When BaSrMgTe3 (space group Pnma) is calculated with r2SCAN+rVV10, the modulus of rigidity is 18.0 GPa, the modulus of elasticity is 45.8 GPa, the Poisson's ratio ν is 0.27, the crystal density is 4.95 g/cm^3, the bulk modulus B is 32.7 GPa and the universal elastic anisotropy index is 0.74.
We ran r2SCAN meta-GGA on Ca₄AlSn₃ (space group Pmm2) and found that its modulus of rigidity is 28.0 GPa, its modulus of elasticity is 68.6 GPa, its Poisson's ratio ν is 0.22, its crystal density is 3.77 g/cm^3, its bulk modulus B is 41.3 GPa and its universal elastic anisotropy index is 0.28.
We ran r2SCAN meta-GGA on ZrPTe (space group Immm) and found that its modulus of rigidity is 46.6 GPa, its modulus of elasticity is 116 GPa, its Poisson's ratio ν is 0.24, its crystal density is 5.92 g/cm^3, its bulk modulus B is 73.1 GPa and its universal elastic anisotropy index is 0.75.
When Ni₅Te₂O₁₂ (space group C2) is calculated with r2SCAN+U, the modulus of rigidity is 65.9 GPa, the modulus of elasticity is 167 GPa, the Poisson's ratio ν is 0.27, the crystal density is 5.74 g/cm^3, the bulk modulus B is 113 GPa and the universal elastic anisotropy index is 0.70.
We ran r2SCAN meta-GGA on MnNiRh₄Ga₂ (space group P4/mmm) and found that its modulus of rigidity is 101 GPa, its modulus of elasticity is 261 GPa, its Poisson's ratio ν is 0.29, its crystal density is 10.3 g/cm^3, its bulk modulus B is 211 GPa and its universal elastic anisotropy index is 0.31.
We ran r2SCAN meta-GGA on Fe2Rh4Ir3 (space group C2/m) and found that its modulus of rigidity is 147 GPa, its modulus of elasticity is 375 GPa, its Poisson's ratio ν is 0.27, its crystal density is 14.9 g/cm^3, its bulk modulus B is 277 GPa and its universal elastic anisotropy index is 0.51.
We ran r2SCAN+rVV10 on CuC₃N₃H₄Cl (space group P1̄) and found that its modulus of rigidity is 10.8 GPa, its modulus of elasticity is 28.2 GPa, its Poisson's ratio ν is 0.31, its crystal density is 2.33 g/cm^3, its bulk modulus B is 15.0 GPa and its universal elastic anisotropy index is 13.
We ran r2SCAN meta-GGA on Hf₂InN (space group R3m) and found that its modulus of rigidity is 98.3 GPa, its modulus of elasticity is 243 GPa, its Poisson's ratio ν is 0.24, its crystal density is 12 g/cm^3, its bulk modulus B is 154 GPa and its universal elastic anisotropy index is 0.10.
We ran r2SCAN meta-GGA on Mg₄RhPd (space group P4/mmm) and found that its modulus of rigidity is 41.5 GPa, its modulus of elasticity is 104 GPa, its Poisson's ratio ν is 0.25, its crystal density is 4.89 g/cm^3, its bulk modulus B is 64.1 GPa and its universal elastic anisotropy index is 1.7.
When La2RhPtZn4 (space group Amm2) is calculated with r2SCAN meta-GGA, the modulus of rigidity is 22.7 GPa, the modulus of elasticity is 61.9 GPa, the Poisson's ratio ν is 0.37, the crystal density is 8.72 g/cm^3, the bulk modulus B is 70.8 GPa and the universal elastic anisotropy index is 7.7.
When C₃H₁₀BaNO₉P₃ (space group P1̄) is calculated with r2SCAN+rVV10, the modulus of rigidity is 18.0 GPa, the modulus of elasticity is 47.0 GPa, the Poisson's ratio ν is 0.31, the crystal density is 2.71 g/cm^3, the bulk modulus B is 37.9 GPa and the universal elastic anisotropy index is 1.5.
When CaCuW₂O₈ (space group P1̄) is calculated with r2SCAN meta-GGA, the modulus of rigidity is 42.5 GPa, the modulus of elasticity is 109 GPa, the Poisson's ratio ν is 0.28, the crystal density is 6.59 g/cm^3, the bulk modulus B is 67.9 GPa and the universal elastic anisotropy index is 3.0.